Computed values

## PdCd2Zn (Pmm2)
PET-MAD-S 1.6 (machine-learned potential) results
formation energy: -0.23 eV atom⁻¹

## intermetallic PdAuBi8 (C222, No. 21)
GGA-PBEsol results
formation energy: -0.05 eV atom⁻¹

## 2H-CuScO2 (P6_3/mmc, No. 194)
MACE-MPA-0 (machine-learned potential) results
formation energy: -2.51 eV atom⁻¹

## ordered Mo0.5W0.5SiC2 (P3m1, No. 156), 1 + 1 superlattice
GGA-PBEsol results
formation energy: 0.29 eV atom⁻¹

## intermetallic Ni2AgSn (Fm-3m, No. 225)
SevenNet-l3i5 (machine-learned potential) results
formation energy: -0.06 eV atom⁻¹

## ordered Hf0.5Ti0.5N (C2/m, No. 12)
r²SCAN+rVV10 results
remark: doubtful: it includes the strain energy of another functional's geometry
formation energy: -2.06 eV atom⁻¹

## Ta2TiCN2 (Pm)
PET-OMAD-S (machine-learned potential) results
formation energy: -1.03 eV atom⁻¹

## PbCl2 (lead chloride) (Fm-3m, No. 225)
GGA-PBEsol results
formation energy: -1.18 eV atom⁻¹
lab value: PbCl2 (PbCl2 structure, Pnma): formation enthalpy -359.6 kJ/mol

## ordered SrMg0.5Zn0.5F4 (P4/mmm, No. 123), 2 + 2 superlattice
SevenNet-l3i5 (machine-learned potential) results
formation energy: -3.30 eV atom⁻¹

## intermetallic NiVPt (P4/mmm, No. 123), 2 + 2 superlattice
MACE-MPA-0 (machine-learned potential) results
formation energy: 0.19 eV atom⁻¹

## Pb1 S1 Se1 Sn1 (P4/mmm, No. 123)
PET-OMat-S (machine-learned potential) results
formation energy: -0.48 eV atom⁻¹

## hexagonal FeTe (P63/mmc)
r²SCAN results
remark: doubtful: it includes the strain energy of another functional's geometry
formation energy: 0.17 eV atom⁻¹

## ordered Na0.5Li0.5AsSe2 (Cm, No. 8), 1 + 1 superlattice
AM05 results
remark: doubtful: it includes the strain energy of another functional's geometry
formation energy: -0.51 eV atom⁻¹

## ordered Na0.5Li0.5Ta0.5Nb0.5O3 (R3, No. 146), 2 + 2 superlattice
MS2 results
remark: doubtful: it includes the strain energy of another functional's geometry
formation energy: -2.73 eV atom⁻¹

## Bi2Se3 (bismuth selenide), nanosheet
PBE+D3(BJ) results
formation energy: -0.32 eV atom⁻¹

## YNbO4 (yttrium niobium oxide) (P2_1, No. 4)
GGA-PBE results
formation energy: -3.10 eV atom⁻¹

## As2 O1 Sr4 (I4/mmm, No. 139)
GGA-PBEsol results
formation energy: -1.65 eV atom⁻¹

## As1 B2 In2 N2 Sb1 (R3m, No. 160), 1 + 1 superlattice
GGA-PBE results
formation energy: 0.05 eV atom⁻¹

## ordered Sr0.5Ba0.5Hf0.5Zr0.5O3 (P4mm, No. 99), 1 + 1 superlattice
MACE-MPA-0 (machine-learned potential) results
formation energy: -3.44 eV atom⁻¹

## GaAlS3 (gallium aluminum sulfide) (Cc, No. 9)
WC results
remark: doubtful: it includes the strain energy of another functional's geometry
formation energy: -0.91 eV atom⁻¹

## Ni1 Pd1 Pt1 Si4 Ti1 (Pm, No. 6), 2 + 2 superlattice
MACE-MPA-0 (machine-learned potential) results
formation energy: -0.52 eV atom⁻¹

## B4 MgSe
GGA-PBEsol results
formation energy: -1.22 eV atom⁻¹
lab value: MgSe (rocksalt, Fm-3m): formation enthalpy -272.3 kJ/mol, or -1.411 eV/atom (298 K)

## Ge2 S5 Sb1 Sc1, nanosheet
r²SCAN+rVV10 results
formation energy: -0.77 eV atom⁻¹

## ordered Hf0.25Zr0.25Ti0.5Ge (P2/m, No. 10), 2 + 2 superlattice
TPSS results
remark: doubtful: it includes the strain energy of another functional's geometry
formation energy: -0.56 eV atom⁻¹